Simulation summary

Task: estimate the HSE06 + Boltzmann transport with a constant mean free path result for orthorhombic LuNiGe in Pnma, No. 62 (at the r2SCAN equilibrium geometry, lattice constants ordered b < a < c) (remark: the same calculation in r2SCAN missed its lab check; so anisotropic that a polycrystal's value can lie far from the mean).
Answer: apparent carrier conc. n_Hall at 295 K (from magnitude of avg. R_H) 2.51 ×10²² cm⁻³ and μ_H(295 K) per nm of mean free path 1.58 cm²/Vs

Task: estimate the CCSD(T)//ωB97X-D3(BJ) result for gas-phase negative ion formation via e⁻ + C2F3I → CFICF + F⁻ (parent molecule: trifluoroiodoethylene) (remark: not checked against measurements).
Answer: 0 K thermochemical threshold energy 2.01 eV

Task: estimate the transition-state theory on HSE06-D3(BJ)//r2SCAN+rVV10 result for the reaction Mo(CO)6 → Mo(CO)5* + CO at a full inhibitor layer of CF3COOH (bound by CF3COOH + OH* → C2O2F3* + H2O; 3.4 per nm²) on amorphous SiO2 surface bearing 4.1 OH groups per nm² (in-plane cell area 1.45 nm², pressure of the gas 10 Pa) (remark: not checked against measurements; an unconfirmed saddle; one patch of a glass that a learned potential made; the slab has a lower form; with estimated vibrations).
Answer: log₁₀ of the net reaction rate per surface site (s⁻¹) at 150 °C, side reactions ignored -16.1, log₁₀ of the net reaction rate per surface site (s⁻¹) at 250 °C, side reactions ignored -13.1 and log₁₀ of the net reaction rate per surface site (s⁻¹) at 350 °C, side reactions ignored -11.0

Q: What does DD-PBE0 give for oxygen vacancy in amorphous In–Ga–Zn–O (In:Ga:Zn = 1:3:2) (Fermi energy at E_C, chemical potential set by ½O2) (remark: a learned potential made the glass; not checked against measurements)?
A: The standard deviation over samples of the lowest formation energy among all sites, charge +2 is 0.26 eV and the standard deviation over samples of the lowest formation energy among all sites, charge 0 is 0.23 eV.